We ran r2SCAN+rVV10 on Ba4PN in P2/m and found that its mean Bader charge (Ba) is 1.00 e, its mean Bader charge (P) is -1.85 e and its mean Bader charge (N) is -1.86 e.
When Cu8AuZn4 in Pmm2 is calculated with r²SCAN, the mean Bader charge (Cu) is -0.05 e, the mean Bader charge (Au) is -0.49 e and the mean Bader charge (Zn) is 0.23 e.
When orthorhombic Sr2Ge in Pnma is calculated with r²SCAN, the mean Bader charge (Sr) is 1.26 e and the mean Bader charge (Ge) is -2.52 e.
When bismuth nickelate in R3 is calculated with r2SCAN+U, the mean Bader charge (Bi) is 1.98 e, the mean Bader charge (Ni) is 1.44 e and the mean Bader charge (O) is -1.14 e.
We ran r2SCAN+rVV10 on Ba2LaIn2Sb4 in C2/m and found that its mean Bader charge (Ba) is 1.32 e, its mean Bader charge (La) is 1.55 e, its mean Bader charge (In) is 0.28 e and its mean Bader charge (Sb) is -1.19 e.
We ran r2SCAN+rVV10 on C16H16N2O3 in P-1 and found that its mean Bader charge (C) is 0.30 e, its mean Bader charge (H) is 0.09 e, its mean Bader charge (O) is -1.20 e and its mean Bader charge (N) is -1.29 e.
When ordered Mg0.875Cd0.0625Zn0.0625O in Pmmm is calculated with r²SCAN, the mean Bader charge (Mg) is 1.75 e, the mean Bader charge (Cd) is 1.23 e, the mean Bader charge (Zn) is 1.30 e and the mean Bader charge (O) is -1.69 e.
We ran r²SCAN on Ba3(BO3)P in P6_3/mmc and found that its mean Bader charge (Ba) is 1.47 e, its mean Bader charge (B) is 2.39 e, its mean Bader charge (P) is -1.98 e and its mean Bader charge (O) is -1.61 e.